At the r²SCAN+rVV10 with HSE06 band edges level, KCl(100) covered by BaF2(111) shows a valence band offset E_v(BaF2) − E_v(KCl) of -1.93 eV and a conduction band offset E_c(BaF2) − E_c(KCl) of 0.312 eV.